First-principles data

According to r2SCAN+rVV10, Ga4Sb3As [P-43m] has a magnetic moment of 0.0 μB/atom. At the r2SCANh level, potassium molybdenum oxide (K2Mo3O10) [C2/c] shows a formation energy from the elements of -2.2 eV per atom. At the r2SCAN+rVV10 level, the (103) surface of β-BaZn2As2 [I4/mmm] shows a γ_surf of 0.6 J m-2. At the HSE06, of the electrons alone, at long wavelengths level, cadmium beryllium sulfide (Cd4BeS5) [I-4] shows a birefringence magnitude of 0.006 and a refractive index (RI) of 2.280. At the DFT (PBEsol) level, Ag2CdGeTe4 [I-4] (temperature: 300) shows a τ_4ph⁻¹/τ_tot⁻¹ of heat-carrying modes (300 K, BTE, PBEsol) of 26.5 % and a phonon mean free path at 50% cumulative lattice thermal conductivity at room temperature (BTE, PBEsol) of 54.4 nm. At the HSE06 with spin-orbit coupling where it matters, over all directions level, platinum tin selenide (PtSnSe) [P2_13] shows a conduction-band effective mass of 1.38 mₑ. According to HSE06 hybrid DFT, sodium cadmium chloride (Na3Cd2Cl7) [Cmc2_1] has a calculated lowest direct bandgap of 4.56 eV. At the Boltzmann equation in r2SCAN level, magnesium zirconium niobium oxide (MgZrNb2O8) [P2] (temperature: 300) shows a BTE-calculated mean phonon thermal conductivity κph at room temperature using the r²SCAN functional of 4.37 W/(m K), a lattice thermal conductivity along the least conductive direction at room temperature (r2SCAN) of 2.85 W/(m K), a κph anisotropy ratio (max/min, 300 K, r2SCAN-BTE) of 2.06, an average relative linewidth ⟨Γ/ω⟩ at room temperature from the r2SCAN phonon Boltzmann equation of 2.64 % and an off-diagonal fraction κOD/κL at room temperature (BTE, r2SCAN) of 11.57 %. At the r2SCAN meta-GGA level, sodium chromium selenide (NaCrSe2) [R-3m] shows a calculated density of 4.67 g cm⁻³, an energy relative to competing phases of -96 meV/atom and a cohesion energy of 3.51 eV per atom. At the r2SCAN meta-GGA level, strontium platinum zinc germanide (SrPtZn3Ge) [P-6m2] shows a calculated density of 8.04 g cm⁻³, an energy relative to competing phases of 219 meV/atom, a cohesion energy of 2.99 eV per atom and a N(EF) of 0.41 per eV per atom. According to r2SCAN+U, magnesium mercury manganese oxide (Mg6HgMnO8) [P4/mmm] has a thermal-conductivity-weighted median phonon mean free path Λ50 at room temperature (Boltzmann transport, r2SCAN with Hubbard U) of 4.3 nm and a relative weight of four-phonon processes in the scattering of heat-conducting phonons at room temperature (r2SCAN+U Boltzmann transport) of 12.4 %. According to r2SCAN meta-GGA, the (110) surface of BaZn2Si2O7 [Cmcm] has an ionization potential (IP) of 6.5 eV.